Computed values

## β-Si3N4(0001) with a mixed termination of 6.0 NH and 6.0 F per nm², etch step (*N)2SiF2 + HF(g) + NH3(g) → (*N)SiF3 + *NH + NH3(g) (HF breaking the Si-N back bond, with NH3 as the proton's relay; once the site has reacted with 1 HF; the site also has a dative bond to *NH2), cell area 1.50 nm²
r2SCAN+rVV10 results
remark: charges from the smooth valence density
net Bader charge on the Si atom involved in the reaction at the transition state: 3.17 e
net Bader charge on the F atom involved in the reaction at the transition state: -0.78 e

## α-cristobalite SiO2(101) with 4.9 single silanols per nm², reaction O-H* + SiMe(OMe)3 + H2O → O-SiMe(OMe)2* + MeOH + H2O (first ligand exchange), 1.63 nm² cell
r2SCAN+rVV10 results
remark: charges from the smooth valence density
q_Bader(reacting Si) at the TS: 3.11 e

## otherwise H-terminated diamond(001)-(2×1) surface, reaction H(g) + SiH2Cl* → SiH2* + HCl(g) (abstraction by a radical) at a surface C atom, neighbouring C capped by H, 1.01 nm² simulation cell
r2SCAN+rVV10 results
net Bader charge of the reacting Si atom at the saddle point: 2.44 e
net Bader charge of the reacting Cl atom at the saddle point: -0.51 e
net Bader charge of the reacting H atom at the saddle point: 0.09 e